Simulation summary

Calculations on interstitial Ni in SiTeS (P21/c) with the study of a defect (r²SCAN+rVV10, against HSE06's band edges) yield a defect formation energy at mid-gap under the most favorable growth conditions of 1.05 eV and a midgap interstitial formation energy E$_{form}$ relative to the elemental phase of 0.32 eV.

Calculations on Cu$_{Hg}$ in cinnabar (HgS) with the study of a defect (r²SCAN+rVV10, against HSE06's band edges) yield a defect formation energy at mid-gap under the most favorable growth conditions of 0.80 eV.

Calculations on H$_{i}$ in Ba$_{5}$Bi$_{5}$O$_{13}$ (C2, No. 5) with the study of a defect (r²SCAN, against HSE06's band edges) yield a defect formation energy at mid-gap under the most favorable growth conditions of 0.15 eV.

Calculations on B$_{P}$ in ZnIn$_{2}$SnP$_{4}$ (I$\bar{4}$2m, No. 121) with the study of a defect (r²SCAN, against HSE06's band edges) yield a defect formation energy at mid-gap under the most favorable growth conditions of 3.13 eV.

With the study of a defect (r²SCAN, against HSE06's band edges), we obtain for Rh on V's site in tetragonal LaVO4 (I41/amd) a defect formation energy at mid-gap under the most favorable growth conditions of 2.27 eV.

Calculations on F$_{i}$ in CdIn$_{4}$Sb$_{4}$Se (R3m, No. 160) with the study of a defect (r²SCAN+rVV10, against HSE06's band edges) yield a defect formation energy at mid-gap under the most favorable growth conditions of 0.40 eV and a midgap interstitial formation energy E$_{form}$ relative to the elemental phase of -3.24 eV.

Calculations on Se$_{i}$ in Sr$_{4}$HfO$_{6}$ (R$\bar{3}$c, No. 167) with the study of a defect (r²SCAN, against HSE06's band edges) yield a defect formation energy at mid-gap under the most favorable growth conditions of 2.94 eV and a midgap interstitial formation energy E$_{form}$ relative to the elemental phase of 2.30 eV.

Calculations on V$_{Lu}$ in M-type LuTaO$_{4}$ (C2/c, No. 15) with the study of a defect (r²SCAN, against HSE06's band edges) yield a defect formation energy at mid-gap under the most favorable growth conditions of 2.00 eV.

Calculations on interstitial S in Zr2ON2 (C2/m) with the study of a defect (r²SCAN, against HSE06's band edges) yield a defect formation energy at mid-gap under the most favorable growth conditions of 4.72 eV and a midgap interstitial formation energy E$_{form}$ relative to the elemental phase of 2.71 eV.

Calculations on Na$_{i}$ in Pb$_{2}$Se$_{5}$ (P1, No. 1) with the study of a defect (r²SCAN+rVV10, against HSE06's band edges) yield a defect formation energy at mid-gap under the most favorable growth conditions of 0.42 eV and a midgap interstitial formation energy E$_{form}$ relative to the elemental phase of -1.63 eV.

Calculations on Li$_{Hg}$ in HgCd$_{2}$O$_{3}$ (R$\bar{3}$m, No. 166) with the study of a defect (r²SCAN, against HSE06's band edges) yield a defect formation energy at mid-gap under the most favorable growth conditions of 2.12 eV and a ΔH$_{f}$ of the defect at E$_{F}$ = E$_{VBM}$ + E$_{g}$/2 on its energetically preferred site, in its most favorable growth limit of 2.12 eV.

Calculations on Sn$_{Bi}$ in Bi$_{24}$V$_{2}$O$_{41}$ (P222, No. 16) with the study of a defect (r²SCAN, against HSE06's band edges) yield a defect formation energy at mid-gap under the most favorable growth conditions of 0.21 eV.

Calculations on Li$_{Zn}$ in MgZn$_{4}$Te$_{5}$ (P3m1, No. 156) with the study of a defect (r²SCAN+rVV10, against HSE06's band edges, with one trapped carrier's self-interaction removed) yield a defect formation energy at mid-gap under the most favorable growth conditions of -0.10 eV.

Calculations on S$_{i}$ in PdSiSe$_{3}$ (C2/m, No. 12) with the study of a defect (r²SCAN+rVV10, against HSE06's band edges) yield a defect formation energy at mid-gap under the most favorable growth conditions of 1.96 eV and a midgap interstitial formation energy E$_{form}$ relative to the elemental phase of 1.38 eV.

With the study of a defect (r²SCAN, against HSE06's band edges, with one trapped carrier's self-interaction removed), we obtain for K$_{Sr}$ in BaSr$_{2}$O$_{3}$ (P$\bar{3}$m1, No. 164) a defect formation energy at mid-gap under the most favorable growth conditions of -0.30 eV and a ΔH$_{f}$ of the defect at E$_{F}$ = E$_{VBM}$ + E$_{g}$/2 on its energetically preferred site, in its most favorable growth limit of -0.30 eV.

With the study of a defect (r²SCAN+rVV10, against HSE06's band edges, with one trapped carrier's self-interaction removed), we obtain for Zn$_{Ga}$ in BaGaF$_{5}$ (P2$_{1}$2$_{1}$2$_{1}$, No. 19) a defect formation energy at mid-gap under the most favorable growth conditions of -0.91 eV.